First-principles data

crystal  space group  case  method  result
bixbyite indium oxide  Ia-3  B<sub>In</sub>, In site with C2 symmetry, neutral charge state, off-site B resembling an interstitial-vacancy pair  HSE  distance from B to O (the nearest O among the neighbors of B and of its starting site) 1.39 Å; stretching force constant between B and O (the nearest O among the neighbors of B and of its starting site) 20.4 eV/Å²; distance from B to O (the 2nd to 3rd nearest O among the neighbors of B and of its starting site) 1.41 Å; stretching force constant between B and O (the 2nd to 3rd nearest O among the neighbors of B and of its starting site) 17.6 eV/Å²; distance from B to O (the 4th nearest O among the neighbors of B and of its starting site) 3.09 Å; stretching force constant between B and O (the 4th nearest O among the neighbors of B and of its starting site) -0.7 eV/Å²
monoclinic hafnium oxide  P2<sub>1</sub>/c  B<sub>Hf</sub>, -1 charge state, B relaxes to an interstitial-like position next to the vacated site  GGA-PBEsol  distance from B to O (the nearest O among the neighbors of B and of its starting site) 1.37 Å; stretching force constant between B and O (the nearest O among the neighbors of B and of its starting site) 25.1 eV/Å²; distance from B to O (the 2nd nearest O among the neighbors of B and of its starting site) 1.38 Å; stretching force constant between B and O (the 2nd nearest O among the neighbors of B and of its starting site) 22.6 eV/Å²; distance from B to O (the 3rd nearest O among the neighbors of B and of its starting site) 1.41 Å; stretching force constant between B and O (the 3rd nearest O among the neighbors of B and of its starting site) 19.3 eV/Å²
wurtzite BeO  P63mc  B on Be's site, charge -1, B relaxed off the site  r²SCAN  distance from B to O (the 4th nearest O among the neighbors of B and of its starting site) 2.65 Å; stretching force constant between B and O (the 4th nearest O among the neighbors of B and of its starting site) -1.0 eV/Å²
rutile tin dioxide  P4<sub>2</sub>/mnm  B<sub>Sn</sub>, -1 charge state, B relaxes to an interstitial-like position next to the vacated site  HSE  distance from B to O (the nearest O among the neighbors of B and of its starting site) 1.40 Å; stretching force constant between B and O (the nearest O among the neighbors of B and of its starting site) 18.6 eV/Å²; distance from B to O (the 2nd to 3rd nearest O among the neighbors of B and of its starting site) 1.41 Å; stretching force constant between B and O (the 2nd to 3rd nearest O among the neighbors of B and of its starting site) 17.1 eV/Å²; distance from B to O (the 4th to 5th nearest O among the neighbors of B and of its starting site) 2.89 Å; stretching force constant between B and O (the 4th to 5th nearest O among the neighbors of B and of its starting site) -1.1 eV/Å²